First-principles data

Ni3Co3Nb5Ti in Imm2, #44 by BEEF-vdW (remark: doubtful: it includes the strain energy of another functional's geometry) => ΔE_mix vs. Immm TiNb5Co6 and Immm TiNb5Ni6 7.002 meV/atom